DFT results

Calculations on Cu2TiF8 [C2/m] with DFT (r2SCAN) yield a C11 of 142 GPa, a C12 of 18.8 GPa, a C13 of 39.3 GPa, a C22 of 164 GPa, a C23 of 54.4 GPa and a C33 of 84.9 GPa.

Calculations on TiV2MoO6 [R3, no. 146] with r2SCAN+U yield an E_hull of 12 meV/atom and a crystal density of 5.28 g cm⁻³.

With DFT (r2SCAN), we obtain for LiRhGa5 [P4/mmm, no. 123] an interband contribution to ε2 at 0.5 eV of 66, an interband contribution to ε2 at 0.75 eV of 60, an interband contribution to ε2 at 1 eV of 51, an interband contribution to ε2 at 1.25 eV of 36, an interband contribution to ε2 at 1.5 eV of 31 and an interband contribution to ε2 at 2 eV of 25.

Calculations on orthorhombic La4Ni3O10 [Cmce, no. 64] with r2SCAN+U yield a crystal density of 7.09 g cm⁻³. In the lab, La4Ni3O10 (Fmmm) shows a density of 7.16 g/cm³ (powder, 298 K, from literature cell parameters, X-ray density).

With hybrid DFT (HSE06), we obtain for LaAgSnSe3 [Cmcm] a calculated direct band gap of 2.16 eV, a calculated Eg (with SOC) of 1.63 eV and a calculated Eg^dir (with SOC) of 2.10 eV.

Calculations on LaRhAg [Cmcm, no. 63] with DFT (r2SCAN) yield an electric field gradient Vzz at Ag of -3.29 ×10²¹ V/m² and an EFG asymmetry parameter η at the Ag site of 0.06.

With DFT (r2SCAN), we obtain for ZrNbSi [Pnma, no. 62] an interband contribution to ε2 at 3 eV of 14 and an interband contribution to ε2 at 5 eV of 8.7.

With DFT (r2SCAN), we obtain for La2Pt3AlSn4 [P-4m2, no. 115] a real dielectric function ε1(633 nm) of 3.7 and an ε″(633 nm) of 19.